[DFT-HSE06] FFeO (P21/c): ΔEf = -2.16 eV per atom
[DFT-PBE] Cs5GdO4 (I-4): ΔEf = -1.60 eV per atom
[DFT-r2SCAN] tetragonal CoSe (P4/nmm): ΔEf = -0.21 eV per atom [experimental value: CoSe (P63/mmc): formation enthalpy -14.6 kcal/mol (298 K)]
[DFT-r2SCAN] FeLuNi4 (F-43m): ΔEf = -0.21 eV per atom
[HSE06+D3] Cl3Li4NbS2 (P-6m2): ΔEf = -1.86 eV per atom
[DFT-r2SCAN] CaSnGeO5 (C2/c): ΔEf = -2.30 eV per atom
[r2SCAN+U] Tl3CoF6 (C2/m): ΔEf = -2.06 eV per atom
[r2SCAN+rVV10] Al2BaS4 (Ama2): ΔEf = -1.72 eV per atom
[r2SCAN+U+rVV10] OV (Cmc21): ΔEf = -2.12 eV per atom [experimental value: OV (face-centred cubic, Fm-3m): formation enthalpy -431.8 kJ/mol (298 K)]
[DFT-HSE06] Y2NCl3 (C2/c): ΔEf = -2.30 eV per atom
[HSEsol] Ba3S5Sn (I4/mcm): ΔEf = -1.75 eV per atom
[r2SCAN+rVV10] ClCsF2Hg (P4/mmm): ΔEf = -1.93 eV per atom
[HSE06+D3] Bi3LuO4Se2 (Cm): ΔEf = -1.60 eV per atom
[r2SCAN+rVV10] LiMnP (P4/nmm): ΔEf = -0.76 eV per atom
[r2SCAN+rVV10] AlCl6Mo (P2/c): ΔEf = -1.56 eV per atom
[r2SCAN+U] MoNa2O6Se (P213): ΔEf = -1.79 eV per atom
[DFT-PBE] GeO6Te2 (P21): ΔEf = -1.16 eV per atom
[r2SCAN+U] MnNbO3 (P-1): ΔEf = -2.54 eV per atom
[DFT-r2SCAN] Fe5B2 (C2/c): ΔEf = -0.15 eV per atom
[HSE06+D3] KSbS2 (C2/c): ΔEf = -0.84 eV per atom
[r2SCAN+rVV10] Cl7HfNbS (P-1): ΔEf = -1.79 eV per atom
[r2SCAN0] BeCsF3 (Pm-3m): ΔEf = -2.79 eV per atom
[DFT-r2SCAN] AlAsO6Sr2 (Fm-3m): ΔEf = -2.68 eV per atom
[r2SCAN+U+rVV10] Mo3O6V (R3): ΔEf = -2.08 eV per atom
[r2SCAN+U] AlGeMoO6 (Cmmm): ΔEf = -2.30 eV per atom
[r2SCAN+rVV10] RbAc2AsS2 (P-3m1): ΔEf = -2.04 eV per atom
[r2SCAN+rVV10] Cu3LiO6Tc2 (P-1): ΔEf = -1.34 eV per atom
[DFT-r2SCAN] AuCs3S2 (R-3c): ΔEf = -1.13 eV per atom
[r2SCAN+rVV10] (H3O)Cl·H2O (Pm): ΔEf = -1.00 eV per atom
[DFT-PBE] HfLa2MgO6 (I4/m): ΔEf = -3.27 eV per atom
[DFT-r2SCAN] CoLi2Mn3O8 (R3m): ΔEf = -2.02 eV per atom
[DFT-r2SCAN] NiSr (Cmcm): ΔEf = 0.04 eV per atom